DFT results

Task: estimate the DFT (PBEsol) result for Sn(V) in Mg3V2O8 (Cmce) (on 1 of 4 sublattice sites).
Answer: energy of substitution 5.8 eV

Task: estimate the rev-vdW-DF2 result for a sheet of Nb2Sn3S10 (C2/m) (1 layer).
Answer: cleaving energy 0.4 J m-2

Q: What does DFT (r2SCAN) give for Zr4AgAu3Zn8 (Imm2)?
A: The D_calc is 9.724 g/cm³, the average nearest-neighbor distance ⟨d_NN⟩ is 2.729 angstrom, the lattice parameter along the a axis is 6.360 angstrom, the length of lattice vector b is 8.735 angstrom, the lattice constant c is 9.755 angstrom and the mean separation ⟨d⟩ between gold and its 12 closest neighbors is 2.886 angstrom.

Q: What does r2SCAN+rVV10 give for neutral H(i) in Mg5Sc6Al (Cmmm) (periodic cell with 36 atoms)?
A: The density of states within about 0.4 eV of the Fermi energy is 0.837 states/eV per atom.